1. gas-phase reaction GeMe3(OEt) → GeHMe3 + MeCHO: transition-state theory on PBE0-D3(BJ) (remark: not checked against measurements) log10 of the high-pressure rate constant in s⁻¹ (200 °C) -14.4, log10 of the high-pressure rate constant in s⁻¹ (300 °C) -9.5, log10 of the high-pressure rate constant in s⁻¹ (400 °C) -6.1